We ran r2SCAN on Mg2BN2Br [C2/c] and found that its energy of formation is -1.3 eV/atom.
We ran r2SCAN on potassium lithium aluminum hydride (K2LiAlH6) [R-3m] and found that its energy of formation is -0.4 eV/atom.